Computed values

(011̄2)-oriented SrCa₂V₂O₈ surface in R3̄, O-terminated, with Ca beneath
functional: r²SCAN
occupied surface-state level above the bulk VBM: 0.57 eV
half the trace of the surface stress tensor (tensile positive): 0.6 N/m

cesium tetrachloroferrate(III) in Pnma, (0 0 1)-oriented surface, Cl-terminated, with Cl and CsCl₂ beneath
functional: r2SCAN+U+rVV10
occupied surface-state level above the bulk VBM: 0.22 eV
half the trace of the surface stress tensor (tensile positive): 0.1 N/m

(1 0 0)-oriented Sr₂MnSb₂ surface in Pnma, terminated by a half layer of Sb, with 2 Sb and Mn beneath
functional: r2SCAN+rVV10
occupied surface-state level above the bulk VBM: 0.43 eV
unoccupied surface-state depth (E_c − E_ss): 0.18 eV
half the trace of the surface stress tensor (tensile positive): -0.1 N/m

(0 1 0)-oriented Y₂MnS₄ surface in Cmc2₁, S-terminated, with S and Y beneath
functional: r²SCAN
occupied surface-state level above the bulk VBM: 0.29 eV
half the trace of the surface stress tensor (tensile positive): 0.9 N/m

(1 0 0)-oriented Na₃GaB₄O₉ surface in P2₁/m, Na-terminated, with 2 O beneath
functional: r²SCAN
occupied surface-state level above the bulk VBM: 0.18 eV
unoccupied surface-state depth (E_c − E_ss): 0.22 eV
half the trace of the surface stress tensor (tensile positive): 0.2 N/m

(0 0 1)-oriented Cs(NH₃)OH surface in P2₁/c, terminated by H (out of CsH₂), with O, O, H, CsH (out of CsH₂), H, N, H, 2 H, Cs, H, N, N, H, Cs, 2 H, H, N, H and CsH₂ beneath
functional: r2SCAN+rVV10
occupied surface-state level above the bulk VBM: 0.80 eV
unoccupied surface-state depth (E_c − E_ss): 1.15 eV
half the trace of the surface stress tensor (tensile positive): -0.1 N/m

(0 1 0)-oriented Rh2O3(III)-type indium oxide surface, O-terminated, with O and O beneath
functional: r²SCAN
occupied surface-state level above the bulk VBM: 0.77 eV
half the trace of the surface stress tensor (tensile positive): 2.3 N/m

Y3CuSnS7 in P63, (10-10) surface, ending in half a plane of Cu over S
functional: r²SCAN
occupied surface-state level above the bulk VBM: 0.24 eV
half the trace of the surface stress tensor (tensile positive): -0.2 N/m

(101̄1)-oriented rhombohedral perovskite lanthanum chromite surface, terminated by a half layer of LaO, with O beneath
functional: r2SCAN+U
occupied surface-state level above the bulk VBM: 0.46 eV
unoccupied surface-state depth (E_c − E_ss): 0.84 eV
half the trace of the surface stress tensor (tensile positive): 0.1 N/m

(1 0 1̄)-oriented CaCo₃(P₂O₇)₂ surface in P2₁/c, terminated by a half layer of O, with Co, O (out of PO), O, P (out of PO), a half layer of O and O beneath
functional: r2SCAN+U
occupied surface-state level above the bulk VBM: 0.24 eV
unoccupied surface-state depth (E_c − E_ss): 0.13 eV
half the trace of the surface stress tensor (tensile positive): 0.5 N/m

(0 1 0)-oriented löllingite-type ruthenium diarsenide surface, As-terminated, with Ru beneath
functional: r²SCAN
occupied surface-state level above the bulk VBM: 0.33 eV
half the trace of the surface stress tensor (tensile positive): 0.7 N/m

(0 1 0)-oriented Mg₂AsN₃ surface in Cmc2₁, N-terminated, with Mg₂As beneath
functional: r²SCAN
occupied surface-state level above the bulk VBM: 0.20 eV
unoccupied surface-state depth (E_c − E_ss): 0.71 eV
half the trace of the surface stress tensor (tensile positive): -1.1 N/m

(1 1 0)-oriented cobalt sulfate surface in Cmcm, O-terminated, with S and 2 O beneath
functional: r2SCAN+U
occupied surface-state level above the bulk VBM: 0.77 eV
half the trace of the surface stress tensor (tensile positive): 0.5 N/m

(1 1 0)-oriented FeTiTaO₆ surface in P4₂nm, terminated by 3 O, with Fe₂Ti₂Ta₂O₆ beneath
functional: r2SCAN+U
occupied surface-state level above the bulk VBM: 0.27 eV
unoccupied surface-state depth (E_c − E_ss): 0.38 eV
half the trace of the surface stress tensor (tensile positive): 1.0 N/m

(1 1 0)-oriented Gd₄GeO₈ surface in Pnma, Gd-terminated, with O, O, O, 2 O, Gd, GdO, Ge, GdO, O, O, GdO, Ge, GdO, Gd, 2 O, O, O, O, Gd, Gd, O, O, O, 2 O and Gd beneath
functional: r²SCAN
occupied surface-state level above the bulk VBM: 0.30 eV
unoccupied surface-state depth (E_c − E_ss): 1.64 eV
half the trace of the surface stress tensor (tensile positive): 0.0 N/m

(0 0 1)-oriented Sr₂Ni(SeO₃)₃ surface in P1̄, O-terminated, with Se, O, O and O beneath
functional: r2SCAN+U
occupied surface-state level above the bulk VBM: 0.30 eV
half the trace of the surface stress tensor (tensile positive): 0.6 N/m

Mg2GeO4 in Pnma, (010) surface, ending in half a plane of Mg over O
functional: r²SCAN
occupied surface-state level above the bulk VBM: 0.35 eV
unoccupied surface-state depth (E_c − E_ss): 0.29 eV
half the trace of the surface stress tensor (tensile positive): 0.6 N/m

(1 1 1̄)-oriented CaBi₂O₄ surface in C2/c, O-terminated, with Bi, BiO, 2 O, O and Bi beneath
functional: r²SCAN
occupied surface-state level above the bulk VBM: 0.13 eV
half the trace of the surface stress tensor (tensile positive): 0.0 N/m

LiYSiO4 in P21/c, (001) surface, ending in half a plane of O over O
functional: r²SCAN
occupied surface-state level above the bulk VBM: 0.81 eV
unoccupied surface-state depth (E_c − E_ss): 0.38 eV
half the trace of the surface stress tensor (tensile positive): -1.0 N/m

SrVHTeO6 in P21/c, (10-1) surface, ending in O over O (out of VO), Sr (out of SrO), O (out of SrO), Te, V (out of VO), HO and O
functional: r²SCAN
occupied surface-state level above the bulk VBM: 0.20 eV
half the trace of the surface stress tensor (tensile positive): 0.1 N/m

(1 0 0)-oriented Sr₂GeF₈ surface in C2/m, Sr-terminated, with 3 F beneath
functional: r²SCAN
occupied surface-state level above the bulk VBM: 0.12 eV
half the trace of the surface stress tensor (tensile positive): 0.4 N/m

(1 1 0)-oriented BaCa₄Cu₂N₄ surface in P4/ncc, terminated by a half layer of Ba, with CuN₂ beneath
functional: r²SCAN
occupied surface-state level above the bulk VBM: 0.12 eV
unoccupied surface-state depth (E_c − E_ss): 0.13 eV
half the trace of the surface stress tensor (tensile positive): 0.7 N/m

(0 1 0)-oriented Ba₄YSbO₈ surface in Cmmm, O-terminated, with Ba₂O beneath
functional: r²SCAN
occupied surface-state level above the bulk VBM: 0.20 eV
half the trace of the surface stress tensor (tensile positive): 1.6 N/m

cubic SrHfO3 in Pm-3m, (210) surface, ending in half a plane of SrO over HfO2
functional: r²SCAN
occupied surface-state level above the bulk VBM: 0.17 eV
unoccupied surface-state depth (E_c − E_ss): 0.79 eV
half the trace of the surface stress tensor (tensile positive): 2.0 N/m

(1 1 0)-oriented Sr₂Mn₂O₅ surface in Pbam, MnO-terminated, with Sr beneath
functional: r2SCAN+U
occupied surface-state level above the bulk VBM: 0.40 eV
unoccupied surface-state depth (E_c − E_ss): 0.91 eV
half the trace of the surface stress tensor (tensile positive): 1.3 N/m

(0 0 1)-oriented Ca₃VN₃ surface in Cmcm, Ca₃VN₃-terminated, with Ca₃VN₃ beneath
functional: r²SCAN
occupied surface-state level above the bulk VBM: 0.39 eV
half the trace of the surface stress tensor (tensile positive): 1.5 N/m

Pr2Be2GeO7 in P-421m, (100) surface, ending in O over Pr
functional: r²SCAN
remark: 4f levels left out
occupied surface-state level above the bulk VBM: 0.15 eV
unoccupied surface-state depth (E_c − E_ss): 0.41 eV
half the trace of the surface stress tensor (tensile positive): -0.8 N/m

(1 1 0)-oriented barium bromosilicate surface in C2/c, terminated by a half layer of Br, with Br and Ba beneath
functional: r2SCAN+rVV10
occupied surface-state level above the bulk VBM: 0.17 eV
unoccupied surface-state depth (E_c − E_ss): 0.45 eV
half the trace of the surface stress tensor (tensile positive): 0.5 N/m

Li2Nb4O11 in C2/m, (40-1) surface, ending in O over Li (out of LiO), half a plane of Nb, 2 O, O (out of LiO) and Nb
functional: r2SCAN+rVV10
occupied surface-state level above the bulk VBM: 0.78 eV
half the trace of the surface stress tensor (tensile positive): 0.6 N/m

rhombohedral Cr2S3 in R-3, (0001) surface, ending in half a plane of Cr over 3 S
functional: r²SCAN
occupied surface-state level above the bulk VBM: 0.15 eV
unoccupied surface-state depth (E_c − E_ss): 0.44 eV
half the trace of the surface stress tensor (tensile positive): 0.2 N/m

GdBi2O4Cl in P4/mmm, (114) surface, ending in BiO2 over GdCl
functional: r²SCAN
occupied surface-state level above the bulk VBM: 0.40 eV
half the trace of the surface stress tensor (tensile positive): -0.6 N/m

tetragonal YNbO4 in I41/a, (001) surface, ending in 2 O over YNb
functional: r²SCAN
occupied surface-state level above the bulk VBM: 0.17 eV
half the trace of the surface stress tensor (tensile positive): 1.6 N/m